Calculated properties

compound  symmetry  system  theory  remark  result
orthorhombic Bi3TaO7  C2221  Ta-site Mo, 1 of 4 replaced  HSE06  doubtful: differences from other cells or methods may come from unequal k-meshes, smearings or other settings  maximum local spin moment 0.548 μB
hexagonal CrGe(10-10) surface  P6/mmm  film thickness 5.7 Å  r²SCAN  doubtful  N(E) within ~0.2 eV of E_F 0.636 states/eV per atom; spin polarization near the Fermi level -1.61 %; maximum local spin moment 3.211 μB
fcc Ni  -  substitutional Sb atom, 1 of 27 replaced  LDA  -  N(E) within ~0.4 eV of E_F 1.503 states/eV per atom; spin polarization near the Fermi level -50.46 %; maximum local spin moment 0.622 μB
orthorhombic SrAgAl2Si(010) surface  Imm2  film thickness 4.4 Å  HSE06  -  WF 3.4 eV
Cs2GeCl5I  I4mm  -  mBEEF  -  electron band mass 0.63 m_0
orthorhombic Sr2Ga3(100) surface  Fdd2  film thickness 13.0 Å  r²SCAN  -  ⟨d_NN⟩ 2.831 Å; vertical distance between the film's topmost and bottommost nuclei 12.25 Å; shortest interatomic contact 2.507 Å
Cs2PdI2Cl4  I4/mmm  -  HSE06  -  calculated VBM–CBM gap 2.1 eV
cubic Ti3Si  Pm-3n  Ti-site Nb, 1 of 24 replaced  r²SCAN+SOC  -  substitution energy 0.0 eV